HSE06 hybrid DFT gives an As substitutional on Zn in MgZn3Se4 (space group P-43m) (chemically ordered alloy) a distance from the As atom to its nearest neighbour, Zn (charge -1) of 2.52 Å and a displacement of the As atom from the lattice site (charge -1) of 0.84 Å.